DFT results

r2SCAN run on Fe-Co-Ga compound Fe₃Co₄Ga in P4/mmm finished: Fe 3d projected DOS at the Fermi level (states/eV per Fe atom) = 0.090, Co 3d projected DOS at the Fermi level (states/eV per Co atom) = 0.097, Ga 4s projected DOS at the Fermi level (states/eV per Ga atom) = 0.046, Ga 4p projected DOS at the Fermi level (states/eV per Ga atom) = 0.21
r2SCAN run on Sc-Rh-Ga compound Sc₃Rh₄Ga in R3̄m finished: Sc 3d electron count per atom (filled states) = 1.8, occupied Sc 3d band centre relative to EF = -2.86 eV, Rh 4d electron count per atom (filled states) = 8.4, occupied Rh 4d band centre relative to EF = -2.97 eV, Ga 4s electron count per atom (filled states) = 1.2, occupied Ga 4s band centre relative to EF = -7.30 eV
r2SCAN shifted to the HSE06 gap run on hexagonal SrAl₂O₄ in P6₃ finished: zero-frequency electronic refractive index = 1.63, clamped-ion dielectric permittivity ε(∞) = 2.66, RI at 589 nm = 1.64, optical anisotropy Δn in the long-wavelength limit = 0.008, birefringence (λ = 589 nm) = 0.008, Abbe number (νd) = 60; vs experimental value: SrAl2O4 (P21): refractive index 1.663 (at 589 nm, greatest principal value)
r2SCAN run on Mn-Fe-Ir compound Mn₃FeIr₄ in Pmmm finished: bare conduction-electron plasma energy Ep = 4.54 eV, smallest eigenvalue of the unscreened plasma frequency tensor = 4.00 eV, solar-weighted absorptance of an optically thick sample = 36 %, fraction of daylight transmitted by a 10-nm-thick film = 8 %, width of the photon-energy range with hyperbolic dispersion = 0.00 eV, absorptive part ε2 of the interband dielectric function averaged from 800 to 2500 nm = 36